Calculated properties

WC predicts that ZnCd₅S₄Te₂ (P1, No. 1) (remark: doubtful: it includes the strain energy of another functional's geometry) has an E_mix (ref. Zn₃S₂Te and Cd₃S₂Te, both Imm2) of 5.564 meV/atom.